Crystal, Symmetry, Case, Theory, Density of states within about 0.2 eV of the Fermi level [states/eV per atom]
WNbS2Te2, Cm, "freestanding sheet, 2 layers", HSE06+D3(BJ), 0.468